r²SCAN run on monoclinic Ni3PtGeSi3 in Pm, #6 finished: volume = 13 Å³ per atom
r2SCAN+rVV10 run on trigonal PbSn2SSe2 in P3m1, #156, point defect Bi_Sn (next to 3 S and 3 Se), 25% Bi (remark: doubtful) finished: net spin moment of the cell = 0.225 μB, largest spin moment on one atom = 0.034 μB